Relaxed structures from a DFT study of the gas-phase protolysis Rh(cod)Cp + PH3 → Rh(PH2)(cod) + CpH; cod: 1,5-cyclooctadiene

They can include metastable forms and fragments. Learned potentials proposed many of the starting structures.

A free molecule (8 C, 14 H, 1 P and 1 Rh atoms, singlet), relaxed in ωB97X-D3(BJ):
24
pbc="F F F"
Rh 0.897 0.131 -1.242
C -1.11 -0.082 -0.845
H -1.703 0.026 -1.761
C -0.617 1.126 -0.266
H -0.874 2.051 -0.793
C -0.338 1.298 1.226
H -0.541 2.341 1.51
H -1.05 0.687 1.803
C 1.115 0.954 1.612
H 1.174 0.684 2.682
H 1.738 1.853 1.488
C 1.728 -0.139 0.757
H 2.817 -0.079 0.624
C 1.104 -1.328 0.408
H 1.736 -2.122 -0.012
C -0.27 -1.75 0.9
H -0.457 -1.303 1.888
H -0.279 -2.839 1.058
C -1.386 -1.368 -0.091
H -2.361 -1.305 0.428
H -1.491 -2.168 -0.841
P 0.589 1.272 -3.188
H 0.3 0.237 -4.122
H -0.72 1.824 -3.223

The products' complex (13 C, 20 H, 1 P and 1 Rh atoms, singlet), relaxed in ωB97X-D3(BJ):
35
pbc="F F F"
Rh 0.363 -0.109 0.499
C -0.646 -1.576 -0.773
H -0.392 -2.565 -0.38
C 0.319 -0.916 -1.544
H 1.268 -1.438 -1.689
C -0.029 0.136 -2.59
H -1.037 -0.062 -2.984
H 0.652 0.03 -3.449
C 0.067 1.564 -2.039
H -0.524 2.268 -2.655
H 1.113 1.901 -2.108
C -0.351 1.666 -0.585
H 0.045 2.54 -0.057
C -1.45 1.044 0.007
H -1.802 1.478 0.945
C -2.476 0.213 -0.76
H -2.617 0.664 -1.755
H -3.446 0.312 -0.251
C -2.128 -1.283 -0.887
H -2.506 -1.684 -1.845
H -2.645 -1.848 -0.099
C 2.149 1.055 0.88
H 2.333 2.003 0.375
C 1.421 0.843 2.104
H 1.026 1.665 2.704
C 1.912 -0.479 2.692
H 2.884 -0.393 3.22
C 2.01 -1.187 1.345
H 2.161 -2.263 1.237
C 2.519 -0.229 0.399
H 3.036 -0.432 -0.539
P -1.035 -1.111 2.208
H -1.029 -0.074 3.181
H 1.194 -0.952 3.377
H -2.358 -0.782 1.814
